Calculated properties

At the CHGNet 0.3.0 (machine-learned potential) level, rocksalt lithium chloride (No. 225) ((001) in-plane biaxial strain of +1%) shows an energy relative to the unstrained cell of 0.565 meV/atom and a mean in-plane stress, positive in tension of 0.458 GPa.
At the MACE-MPA-0+D3(BJ) (machine-learned potential) level, InGaSSe (P3m1) (+3.6% biaxial strain in the (0001) plane, other dimensions held) shows an energy relative to the unstrained cell of 20.90 meV/atom and a mean in-plane stress, positive in tension of 3.333 GPa.
According to DFT-PBEsol, IrNi5Cu2Al8 (No. 65) (+2.4% uniaxial deformation along [100], cell otherwise fixed) has a computed band gap of 0.00 eV.
At the DFT-PBE level, LuSi2NbO8 (No. 119) ((001) in-plane biaxial strain of +1.5%) shows a computed band gap of 2.48 eV.